DFT results

* TiWMn₄ (F4̄3m, cubic): GGA-PBEsol volume per atom 12.1 Å³ per atom
* PtNiGeSi (P4mm): r²SCAN volume per atom 13.9 Å³ per atom
* rhombohedral boron monosulfide: RPA@r2SCAN enthalpy of formation -0.61 eV/atom
* Li₂BaPH (Cmcm, orthorhombic): evGW0@r2SCAN computed E_gap 2.37 eV
* In₅AlP₅Sb (Pmm2, orthorhombic), +2% strain along the [100] axis, no transverse cell relaxation: HSE06 computed lowest direct bandgap 0.784 eV
* Ti₂Ni₇ (C2/m, monoclinic): MACE-MPA-0 (machine-learned potential) enthalpy of formation -0.33 eV/atom
* RuPdCo (P3m1, trigonal): PBEsol+SOC net magnetic moment μ 0.64 μ_B/atom
* HfTi₂Zn₃ (P4/mmm, tetragonal): GGA-PBEsol computed E_gap 0.00 eV
* Sc₂PdZn (Fm3̄m, cubic): PET-MAD-S 1.6 (machine-learned potential) bulk modulus 89 GPa
* HfFeIr₂ (P4/mmm, tetragonal): MACE-MPA-0 (machine-learned potential) volume per atom 15.2 Å³ per atom
* strontium magnesium tetrafluoride (SrMgF₄) (I4₁/a, tetragonal): SevenNet-l3i5 (machine-learned potential) elastic stiffness c44 18.88 GPa, polycrystalline Poisson's ratio ν (Hill average) 0.393, longitudinal wave velocity of the polycrystalline aggregate 4.681 km s⁻¹, aggregate shear-wave velocity VS 1.963 km s⁻¹, θD from elastic constants 269.4 K
* C₁₀H₆Se₂ (P1̄, triclinic): DD-r2SCANH computed lowest direct bandgap 4.070 eV
* ScP (P63/mmc): PET-OMat-S (machine-learned potential) Voigt–Reuss–Hill shear modulus 64.26 GPa, aggregate Young's modulus Y (VRH) 157.7 GPa, elastic stiffness c11 158.7 GPa, elastic stiffness c12 57.05 GPa, elastic stiffness c13 52.37 GPa, elastic stiffness c33 234.7 GPa
* Mn₃Al₅ (Cmmm, orthorhombic), (001)-plane biaxial strain: +1.5%, cell clamped out of plane: PET-OMat-S (machine-learned potential) strain energy Es 4.749 meV per atom, mean in-plane normal stress in the tension-positive convention 3.516 GPa
* La2Ag3Au (Pmm2): SevenNet-0 (machine-learned potential) volume per atom 25.0 Å³ per atom
* AlGa₂ (I4/mmm, tetragonal), using the InGa₂ cell parameters: LDA (remark: doubtful) Fermi-surface average of vF 10.34 10⁵ m/s
* BaVCoP2 (I-4m2), on the lattice of SrVCoP2: GGA-PBEsol density of electronic states g(E) within roughly 0.2 eV on either side of the Fermi level 0.835 states/eV per atom, electron spin polarization in an energy window around EF 21.49 %, max. atomic spin moment ms 0.302 Bohr magnetons
* carbon bisulfide (CS₂) (P4₂/mnm, tetragonal), at 4 GPa: evGW0@r2SCAN computed lowest direct bandgap 4.627 eV
* Ti₂InSi (P4/mmm, tetragonal): GGA-PBEsol volume per atom 16.2 Å³ per atom
* TaVS₂Se₂ (R3m, rhombohedral), using the TaMoS₂Se₂ cell parameters: PBEsol+DMFT maximum long-time d-shell magnetic moment in the paramagnetic phase 0.569 Bohr magnetons, largest unscreened (instantaneous) d-shell local moment 1.862 Bohr magnetons, quasiparticle mass enhancement 1.333
* Rh2Al2Si (P-3m1): r²SCAN enthalpy of formation -0.85 eV/atom
* C9H4Cl3IO (P-1), at 3 GPa: r2SCAN+D3(BJ)-ATM (remark: doubtful) average electron effective mass 1.92 m_0
* α-trilithium antimonide, (0001)-plane biaxial strain: +3.6%, cell clamped out of plane: GGA-PBEsol strain energy Es 12.29 meV per atom, mean in-plane normal stress in the tension-positive convention 2.787 GPa
* K₂SBr₃F₃ (Fmm2, orthorhombic): HSE06 strong optical absorption onset E_onset at 10 μm⁻¹ 2.721 eV, reflectivity at 589 nm 11.72 %, refractive index at a wavelength of 589 nm 2.041, imaginary part of the refractive index at 589 nm 0.000, refractive index at a wavelength of 193 nm 1.706, imaginary part of the refractive index at 193 nm 0.183